First-principles data

1. Ti(NMe2)4 adsorbed on Si(111), with one Cl on each top Si atom, adsorbed as the whole molecule, 0.87 per square nanometre: RPBE-D3//r²SCAN+rVV10 (remark: not checked against measurements; the gap nearly closes, so it's sensitive to the cell and method) binding energy to the surface (negative if bound) -0.54 eV
2. Cl on O's site in amorphous Ga-Zn oxide (Ga:Zn = 5:1), mean over sites: DFT (r2SCAN) (remark: a learned potential made the glass; not checked against measurements; the sites that gave a value needn't be typical) energy of reaction of ½Cl2 with the oxygen vacancy of charge +2 to give a filled site of charge +1 (Fermi level at the bottom of the conduction band, negative if energetically favourable) -1.72 eV
3. 4H-SiC(0001), with one OH on each top Si atom, band of the C-H stretch of CH3 bonded to N (one mode per cell) at the reacting site after the step O-H* + Hf(NMe2)4 → O-Hf(NMe2)3* + HNMe2, 1.0 nm² cell: r²SCAN+rVV10 (remark: an idealized termination; the product may have lower forms) mean length of the bonds involved in the stretch 1.087 Å, interatomic force constant along the bond axis, from the Cartesian Hessian 30.9 eV/Å²
4. O-site N in amorphous Ga-Zn mixed oxide ([Ga]:[Zn] = 1:1), O site with bonds to Ga (1.85, 1.89 Å) and Zn (1.97 Å) before defect formation, ε_F at the CBM, μ = ½E(N2) and ½E(O2): DD-PBE0 (remark: a learned potential made the glass; not checked against measurements, and a related check on crystals missed; one site in one model) energy required to form the defect in charge state +1 6.94 eV
5. Cl transfer to the surface (SiHCl3* → SiHCl2* + Cl*) on the Si-terminated NbSi2(10-12) slab with a preadsorbed F layer of 16.3 atoms nm⁻², surface cell area 1.53 nm²: harmonic transition-state theory on rev-vdW-DF2 (remark: this method missed its lab check on clean surfaces' barriers; the surface itself rearranges; the layer has a lower arrangement that the search missed; the barrier may be too high, as the path starts above the reactants' lowest state; the layer rearranges into a higher form than its reference, and a lower one may exist; may include a further rebuilding of the surface) log10 of the rate constant of the forward reaction in s⁻¹ at 200 °C -33.1, log10 of the rate constant of the forward reaction in s⁻¹ at 300 °C -25.3, log10 of the rate constant of the forward reaction in s⁻¹ at 400 °C -19.8
6. dimerized Si0.5Ge0.5(100)-(2×1) with all dimer atoms singly capped by fluorine, etch step (*Ge)(*Si)(*SiF)GeF + HF(g) → (*Ge)(*Si)GeF2 + *SiHF (HF breaking the Ge-Si dimer bond), bond cleavage at the Ge initially bound to F (1.75 Å), Si (2.40 Å), Si (2.47 Å) and Ge (2.44 Å), the broken bond being 2.47 Å long, 1.22 nm² cell: RPBE//r²SCAN+rVV10 (remark: r2SCAN+rVV10 missed its lab check on barriers; one random arrangement of the alloy) intrinsic activation barrier (referenced to the adsorbed reactants) 1.57 eV, E(TS) − E(separated reactants) 1.45 eV, E_a,rev 1.66 eV
7. post-reaction complex of the ligand exchange BBr2CH3 + Al(CH3)3 → BBr(CH3)2 + Al(CH3)2Br in the gas phase, spin multiplicity 1: ωB97X-D3(BJ) aluminum–bromine distance for the bond that the reaction forms 2.44 Å, Mayer bond order of the Al–Br bond formed in the reaction 0.64
8. Cl-covered Ge(001)-2×1, reaction GeCl2(g) + Cl* → GeCl3* (insertion in a surface bond) at a surface Ge atom, 2.56 nm² surface cell: HSE06-D3(BJ)//r²SCAN+rVV10 (remark: not checked against measurements) adsorption energy of the reactant before it reacts (negative values mean binding) -0.44 eV, energy of reaction, from isolated reactants to product -0.98 eV
9. NaCl-type AlN with 12.5% Mg and 4.17% W substitution on the cation sublattice, stress-free, Al40Mg6W2N48 SQS supercell, one configuration: DFT (PBEsol) (remark: not checked against measurements) a-axis length 4.098 Å
10. IrF6* ⟶ IrF5* + F* on a 7.6 nm⁻² Si-precovered, Si-terminated IrSi(011) surface (b < a < c), surface cell area 1.57 nm²: optB88-vdW//rev-vdW-DF2 (remark: the same calculation in rev-vdW-DF2 missed its lab check on clean surfaces' barriers; the surface itself rearranges; the clean surface's value is doubtful; further bonds break past the saddle; it binds differently on the clean surface) change in apparent activation energy relative to the clean surface, both measured from the gas phase -1.67 eV
11. amorphous 3:1:1 indium-gallium-zinc oxide, In atom (bonded to 5 O; 3.42 Å from the defect) at an O vacancy with one H 2.1 Å away (charge -1; as H on metal; the missing O was bonded to 1 In and 3 Zn; the metals nearest to the vacant site are Zn at 1.6 Å, Zn at 1.9 Å, In at 2.0 Å, Zn at 2.7 Å and Zn at 3.3 Å): LAK on r²SCAN geometries (remark: such values missed their lab check, which had only other elements; a learned potential made the glass; it may ionize in a larger cell; metals trap two of the electrons, and in HSE06 such forms are almost never as stable as charge +1; the sign means little, as η is near 1) nuclear quadrupole interaction constant C_Q(¹¹⁵In) 274 MHz
12. a-HfO2 (6.7 F/nm²), F atom (in ClF; bonded to Cl, and to Hf of the surface) of reacted ClF3 (split into ClF2 (on Hf) and F (on Hf)), coverage = 0.84/nm2: r²SCAN ΔSCF on r²SCAN+rVV10 geometries (remark: not checked against measurements; one small patch, and a learned potential made the glass; the surface is metastable, as it has a lower form; other products may be lower; less sure, as electrons probably drifted into a level that the hole pulls down) ΔBE F 1s vs. gaseous ClF3 reference averaged over 3 F atoms bonded to Cl -2.18 eV, ΔBE_final(F 1s) vs. F bonded to Cl in gas-phase ClF3, averaged over 3 atoms of this kind -1.76 eV